compound & space group & system & theory & result \\
\hline
tetragonal tin monophosphide & - & biaxial ε$_{∥}$ = -2%, (001) plane & PBEsol+D3(BJ) & density of states within about 0.2 eV of the Fermi energy 0.239 states/eV per atom; mean carrier speed at the Fermi energy 13.74 10⁵ m/s \\
ordered W$_{0.5}$Mo$_{0.5}$N & P3m1 & - & RPBE & density of states within about 0.2 eV of the Fermi energy 0.669 states/eV per atom \\
NiCuBaP$_{2}$ & I-4m2 & - & DFT (PBEsol) & density of states within about 0.2 eV of the Fermi energy 0.590 states/eV per atom \\
NiPt$_{2}$Fe & P4/mmm & uniaxially strained by +2% along [001] & DFT-LDA & density of states within about 0.2 eV of the Fermi energy 0.980 states/eV per atom; mean carrier speed at the Fermi energy 3.183 10⁵ m/s; DOS spin polarization near E$_{F}$ -53.89 %; largest local spin magnetic moment μ$_{spin}$ 2.979 Bohr magnetons \\